DFT results

| Crystal | Symmetry | Case | Functional | Remark | Result |
|---|---|---|---|---|---|
| α-AlF3(01-12) (CN = 5 site) | - | ligand transfer F* + Ga(NMe2)3 → NMe2* + GaF(NMe2)2, which hands NMe2 to a top Al atom (originally bonded to 5 F), simulation cell with a 1.92 nm² cross-section parallel to the surface | HSE06-D3(BJ)//r2SCAN+rVV10 | not checked against measurements | adsorption energy before reaction (negative if bound) -3.15 eV; reaction energy (from the separated reactants to the adsorbed products, before desorption) -2.17 eV; reaction energy (from the separated reactants to the separated products, in the surface's lowest form found) 0.54 eV |
| amorphous In-Ga-Zn oxide (In:Ga:Zn = 2:1:2) | - | O atom (bonded to 3 In and 1 Zn; 2.74 Å from the defect) at interstitial H (charge -1; as H on metal; nearest metals Zn at 1.6 Å, Ga at 2.9 Å, In at 3.0 Å, Zn at 3.0 Å and In at 3.5 Å) | r²SCAN | not checked against measurements; a learned potential made the glass; usually not the lowest form at this charge; without the cell's charged background, about 0.2 eV higher per unit of positive charge; with the core hole its sign may differ | initial-state O 1s binding-energy shift (relative to its element's mean in the defect-free film) 0.06 eV; initial-state O 1s binding-energy shift (relative to the same atom without the defect) -0.46 eV |
| Ga at the (10-11)[1-210] symmetric tilt grain boundary in hcp Ru | - | one solute atom per 0.66 nm² | r²SCAN | not checked against measurements | free-surface segregation energy from a substitutional site in bulk Ru (negative if bound) (solute at its most stable site on either fracture surface) -1.63 eV |
| monoclinic zirconium oxide | P21/c, #14 | As substitutional on O, O site with CN = 3, charge q = +5, As off-site after optimization, akin to a close interstitial–vacancy pair, carrier scattering excluded, directional avg. | PBEsol (partly with r2SCAN force constants) + T-matrix and Boltzmann transport | the same calculation in r2SCAN missed its lab check on dopants that give free carriers; the defect's scattering is probably a little low; the host's anharmonic force constants fit less well than usual | lattice thermal conductivity at 300 K (1e17 defects/cm³) 10.7 W/(m K); lattice thermal conductivity at 300 K (1e18 defects/cm³) 10.6 W/(m K); lattice thermal conductivity at 300 K (1e19 defects/cm³) 9.95 W/(m K); lattice thermal conductivity at 300 K (1e20 defects/cm³) 6.93 W/(m K); lattice thermal conductivity at 300 K (1e21 defects/cm³) 3.20 W/(m K) |
| perovskite BaTiO3:Na,Nb (4 Na_Ba + 4 Nb_Ti per 8 f.u.) | - | one quasi-random supercell, σ = 0, SG Cc, pseudocubic setting a ≤ b ≤ c, one domain, 0 K, clamped (constant strain) | GGA-PBEsol | the same calculation in r2SCAN+rVV10 missed its lab check; the cell is polar, so this may be a frozen ferroelectric's response | lowest principal static permittivity 61.7; middle principal static permittivity 89.8; highest principal static permittivity 113 |
| H transfer to the surface (SiH3CH3* → SiH2CH3* + H*) on the Si-terminated Mo3Si(110) slab with a preadsorbed Br layer of 7.4 atoms nm⁻² | - | 1.35 nm² of surface per periodic cell | rev-vdW-DF2 | not checked against measurements | reaction energy (each species adsorbed separately) 0.28 eV |
| hydroxylated hexagonal La2O3(0001) surface at a coverage of 10.0 OH nm⁻² | - | C atom (bonded to N and 2 C) of intact adsorbed aniline, surface coverage 0.83 nm⁻² | HSE06 ΔSCF on r2SCAN+rVV10 geometries | its lab check passed, but had no case like this; one of several forms of this termination; the surface is metastable, as it has a lower form; a bond of the surface opens; a little less sure, as it converged slowly | core-level C 1s binding energy (from the vacuum level of the adsorbate-free surface, calibrated to one measured line) 290.44 eV |
| the reaction CH3CCHCCH2* → CH2CCHCCH2* + H* on Al-terminated RuAl(100) precovered with 7.4 Al per nm² | - | 1.07 nm² cell | RPBE//rev-vdW-DF2 | not checked against measurements | reaction energy (each species adsorbed separately) 0.38 eV |
| initially bare Cu(111), then modified (added O: 1.5 per nm²) | - | recoil ejection of O from the surface, kick along the outward normal to the O atom, which has 3 O-Cu bonds to the surface and is outermost, 0.66 nm² cell at 0 K, one trajectory after a recoil of 5.02 eV | r2SCAN molecular dynamics | may be off, as the trajectory didn't conserve energy well | kinetic energy of the O along the normal (at 7.23 fs) 3.75 eV; kinetic energy of the O along the normal (at 16.52 fs) 1.80 eV; kinetic energy of the O along the normal (at 30.03 fs) 0.88 eV; kinetic energy of the O along the normal (at 47.73 fs) 0.43 eV; kinetic energy of the O along the normal (at 71.73 fs) 0.19 eV |
| Rh(acac)(cod) + SiH2Cl2 → Rh(SiHCl2)(cod) + Hacac (gas phase) | - | Hacac: acetylacetone (enol), acac: acetylacetonate, cod: 1,5-cyclooctadiene | transition-state theory with Eckart tunneling on r2SCAN-D4//ωB97X-D3(BJ) | not checked against measurements | log10 of the rate constant in cm³ molecule⁻¹ s⁻¹ (100 °C, high-pressure limit) -22.7; log10 of the rate constant in cm³ molecule⁻¹ s⁻¹ (200 °C, high-pressure limit) -21.0; log10 of the rate constant in cm³ molecule⁻¹ s⁻¹ (300 °C, high-pressure limit) -19.9; log10 of the rate constant in cm³ molecule⁻¹ s⁻¹ (400 °C, high-pressure limit) -19.1 |
| low-density amorphous InGaZnO4 (5.53 g/cm³) | - | O atom (neighbours Ga at 1.90 Å (which has 4 O), Ga at 1.94 Å (5 O), Zn at 2.12 Å (5 O), In at 2.17 Å (6 O)), quenched sample no. 5, free of defects, convolved with a 1 eV broadening function, energies calibrated on the observed peak of ZnO | r2SCAN with a full core hole | such values missed their lab check; a learned potential made the glass | onset of the O K-edge absorption (where the cross-section reaches 0.25 Mb) 532.58 eV; centroid of the O K-edge absorption (over 528 to 548 eV) 538.93 eV; peak energy of the O K-edge absorption (1st of 2 peaks) 534.4 eV; peak energy of the O K-edge absorption (2nd of 2 peaks) 541.7 eV |
| bare alpha-quartz SiO2 (0001) with bridging-oxygen (siloxane) termination | - | reaction GaMe3 → GaMe2* + Me* (dissociative adsorption), calculated in a cell of 1.44 square nanometers | transition-state theory on r2SCAN+rVV10 | this method missed its lab check on barriers; may be largely strain | log10 of the rate constant of crossing the barrier in s⁻¹ (from the adsorbed state, 300 °C) -15.6; log10 of the rate constant of crossing the barrier in s⁻¹ (from the adsorbed state, 400 °C) -11.6 |
| indium zinc oxide (amorphous, 1 In per 2 Zn) | - | O atom (bonded to 4 Zn; 2.88 Å from the defect) at interstitial H (charge -1; as a hydroxyl; nearest metals Zn at 2.7 Å, In at 2.7 Å, Zn at 2.8 Å, Zn at 3.1 Å and Zn at 3.1 Å) | HSE06 on r2SCAN geometries | such values missed their lab check; a learned potential made the glass; it may ionize in a larger cell; metals trap two of the electrons, and in HSE06 such forms are almost never as stable as charge +1; includes a lasting rearrangement of the glass | quadrupole coupling C_Q of ¹⁷O -3.87 MHz |
| β-Si3N4 (0001) surface without adsorbates | - | surface Si atom (bonded to 3 N, and to F of the adsorbate; 0.3 Å below the adsorbate-free surface's top heavy atom; one of 3 alike) beside reacted MoF6 (split into F3Mo (on N) and 3 × F (on Si)), surface coverage 0.67 nm⁻² | HSE06 ΔSCF on r2SCAN+rVV10 geometries | its lab check passed, but had no case like this; the surface is metastable, as it has a lower form; other products may be lower | core-level Si 2p3/2 binding energy (from the vacuum level of the adsorbate-free surface, calibrated to one measured line) 107.35 eV; core-level Si 2p3/2 binding-energy shift (relative to the substrate's own line) 0.54 eV |
| cleavage of the Ga–Sb bond by HBr in water for the GaCl2(H2O)-SbH2 cluster model of GaSb | - | 1 M pre-complexed etchant, +3 explicit H2O, new metal-ligand bond forms first | ωB97M-V/SMD//B3LYP-D4 | this method missed its lab check; the vibrations don't confirm a saddle; includes the metal's uptake of water; the metal may hold too few waters | electronic energy of the third transition state relative to the separated reactants (Ga-Sb breaks) -11.3 kJ/mol |
| ordered Hf0.5Zr0.5O2 | Pc, #7 | pair made of a F substitutional on O and a F substitutional on O, polar orthorhombic phase, Hf and Zr in alternate (001) planes, charge -1, spin 1/2, on the O site with 1 Hf and 2 Zr at a mean 2.11 Å and the O site with 1 Hf and 2 Zr at a mean 2.11 Å, about C1 symmetry, nucleus: F with 1 Hf at 2.11 Å and 2 Zr at 2.14 to 2.32 Å, part of the defect, 2.32 Å from the atom with the most spin | HSE | this charge is never the stable one; in a test radical the isotropic part was over 25% off the all-electron value | principal ¹⁹F hyperfine value (smallest in size) 16.5 MHz; principal ¹⁹F hyperfine value (middle in size) 19.8 MHz; principal ¹⁹F hyperfine value (largest in size) 84.9 MHz; core-polarization part of the isotropic ¹⁹F hyperfine coupling -8.59 MHz |
| O_i near the a-HfO2/a-InGa3Zn2O8 interface | - | 2.5 Å into amorphous HfO2 from interface 1, bonded to 2 Hf + 1 O at charge +2 and to 3 Hf + 1 Zn at charge -2 | TASK | one site in one model; one charge is only metastable; the glass itself may hold the carrier; the defect moves or rebonds away from this site; the same calculation in HSE06 missed its lab check | transition level above valence band of amorphous InGa3Zn2O8 (+1/0) 0.21 eV |
| disilicon dinitride oxide | Cmc21, #36 | Co substitutional on Si, charge -2, spin 3/2, about C1 symmetry, nucleus: Si with 1 O at 1.64 Å and 3 N at 1.65 to 1.75 Å, 3.16 Å from the atom with the most spin | PBEsol on HSE06 geometries | the isotropic part lacks core polarization | isotropic ²⁹Si hyperfine coupling a -0.98 MHz; axial ²⁹Si hyperfine coupling b (A∥ = a + 2b) -0.35 MHz |
| the reaction Hf(NH)Cl2* → HfCl2* + NH* on Hf/N-terminated HfN(100) | - | - | r2SCAN+rVV10//rev-vdW-DF2 | this method puts whole depositions too far uphill | reaction energy (each species adsorbed separately) 1.47 eV |
| gaseous PCl2(NiPr2) | - | name: dichloro(diisopropylamino)phosphine | B2GP-PLYP-D3(BJ)//ωB97X-D3(BJ) | not checked against measurements; the ion is at best metastable | adiabatic ionization energy 8.29 eV |
| C | Fd-3m | Zn on C's site, charge +1, spin 3/2, about Td symmetry, nucleus: C with 4 C at 1.53 to 1.54 Å, 2.33 Å from the atom with the most spin, mean of 12 alike | HSE | - | isotropic ¹³C hyperfine coupling a 8.02 MHz; axial ¹³C hyperfine coupling b (A∥ = a + 2b) 1.92 MHz; net spin on the atom (in its Voronoi cell) 0.040 electrons; net s spin on the atom (in its PAW sphere) 0.004 electrons; net p spin on the atom (in its PAW sphere) 0.028 electrons |
| amorphous oxide with a metal composition of In:Ga:Zn = 3:2:1 | - | O atom (bonded to 2 In and 2 Ga at 1.93 to 2.46 Å), defect-free, melt-quenched sample 8 | r2SCAN with semicore states | such values missed their lab check; a learned potential made the glass | quadrupole coupling C_Q of ¹⁷O 2.76 MHz |
| hydroxylated α-Al2O3(0001) (15.3 bridging OH/nm²) | - | surface O atom (bonded to H and 2 Al, and to W of the adsorbate; donating 2 H bonds to O; level with the adsorbate-free surface's top heavy atom) beside the adsorbed product of the step O-H* + O-WF5* → (O)2WF4* + HF (earlier: WF6 binds at O-H and loses F as HF), surface coverage 0.73 nm⁻² | PBEsol ΔSCF on r2SCAN+rVV10 geometries | its lab check passed, but had no case like this; the product may have lower forms | core-level O 1s binding energy (from the vacuum level of the adsorbate-free surface, calibrated to one measured line) 536.11 eV; core-level O 1s binding-energy shift (relative to the substrate's own line) 1.77 eV |
| reaction MoO2(acac)2* → MoO2(CH3C(O)CC(CH3)O)(acac)* + H* on Mo(110) precovered with 5.7 CH3 per nm² | - | 1.75 nm² cell, acac: acetylacetonate | harmonic transition-state theory on rev-vdW-DF2 | this method missed its lab check on clean surfaces' barriers; may be too fast, as any rise to the separated fragments isn't counted | log10 of the forward rate constant in s⁻¹ (200 °C) 7.9; log10 of the forward rate constant in s⁻¹ (300 °C) 8.8; log10 of the forward rate constant in s⁻¹ (400 °C) 9.5; log10 of the reaction probability per collision from the gas (300 °C, if the layer doesn't block it) 0.0 |
| the gas-phase protolysis TaH(NH2)2Cp2 + NH3 → Ta(NH2)3Cp2 + H2 | - | - | PW6B95-D3(BJ)//ωB97X-D3(BJ) | the same calculation in ωB97M-V missed its lab check on activation energies | activation enthalpy at 298 K (from separated reactants, singlet path) 97.1 kJ/mol |
| bare 4H-SiC(11-20) | - | S atom (bonded to H and C, and to Si of the surface) of intact adsorbed EtSH, surface coverage 0.93 nm⁻² | PBEsol ΔSCF on r2SCAN+rVV10 geometries | not checked against measurements; at best metastable, as a reacted form is lower | core-level S 2p3/2 binding-energy shift (relative to S bonded to H and C in gaseous EtSH) 0.43 eV |
| reaction Co(tmeda)Cl2* → Co(tmeda)Cl* + Cl* on Si-terminated CoSi2(111) precovered with 6.1 Co per nm² | - | 1.49 nm² cell, tmeda: tetramethylethylenediamine | RPBE//rev-vdW-DF2 | the saddle has no imaginary mode on a rigid slab; the clean surface was searched harder than the layer; the clean surface's value is doubtful; it binds differently on the clean surface | energy of the transition state less that on the clean surface, both relative to the gas -0.22 eV |
| H_i in a-In-Ga-Sn-O (In:Ga:Sn = 1:1:1) | - | charge: +1, geometry: hydroxyl, O–Sn: 2.04 Å, O–In: 2.21 Å, H to next O: 1.59 Å | r²SCAN | a learned potential made the glass; this method's wavenumbers just missed their lab check | harmonic O-H stretch wavenumber 3060 cm-1; O-H bond length 0.997 Å; Bader charge of H 0.62 e |
| reconstructed F-terminated amorphous HfO2 | - | recoil ejection of HfF from the surface, outward normal kick, whole HfF moiety with shared ligands, anchored by 4 Hf-O, 2 Hf-F and 1 F-Hf bonds, Hf 3.49 Å below the highest atom, 1.19 nm² cell, 0 K | r²SCAN | not checked against measurements; a learned potential made the glass | frozen-atom removal energy (to take neutral HfF far away with every atom frozen) 21.75 eV |
| one additional S atom incorporated in an amorphous W2N matrix | - | in one cell, at the highest saddle of the easiest endless path, with nearby atoms W 2.29, W 2.35, W 2.38, W 2.40, W 2.40, N 2.48, N 2.59 Å away, without zero-point energy | RPBE on rescaled r2SCAN geometries | not checked against measurements; a site's energy may be too low, if the glass itself settled; the glass itself settled at a saddle, which makes this unsure; a cell of the glass isn't fully settled; the settled glass's own saddles weren't calculated, which makes the barrier unsure; a most stable site has a host atom moved to another place, and a lower one may have been missed; for H in metallic glasses such barriers are mostly above the measured ones; a learned potential made the glass | activation energy of diffusion 3.92 eV |
| SiH4* → SiH3* + H* on Si-terminated PtSi(011) (b < a < c) with 10.1 F nm⁻² preadsorbed | - | 1.58 nm² of surface per periodic cell | harmonic transition-state theory on optB88-vdW//rev-vdW-DF2 | the same calculation in rev-vdW-DF2 missed its lab check on clean surfaces' barriers; the layer has a lower arrangement that the search missed; the surface itself rearranges; counts from the reactant's rearranged layer; the top may be too high, as its layer is in a higher form than the reactant's; may include a further rebuilding of the surface; the barrier may be too low, as DFT didn't follow the whole path | log10 of the reaction probability per collision from the gas (300 °C, if the layer doesn't block it) -10.3 |
| reaction of the HF2⁻ anion with SiF3–OSiH3 (model compound for SiO2) that cleaves the Si–O linkage in water | - | with 1 additional explicit H₂O, etchant 1 mol/L, alternative associative mechanism, not the lowest-barrier path found | PBE0-D3(BJ)/SMD//B3LYP-D4 | this method missed its lab check; rough, as a constrained structure stands in for a saddle; with so few waters the barrier may be far off | Gibbs energy barrier at 25 °C (largest rise from the reactants or any minimum reached first) 39.5 kJ/mol |